Simulation summary

[DD-RSH-CAM] cubic ordered Mg0.75Cd0.25Te (space group P-43m), silver interstitial (Ag_i), an ordered alloy (remark: the guest may have taken a host atom's site): distance from the Ag atom to its nearest neighbour, Te (charge -1) = 2.72 Å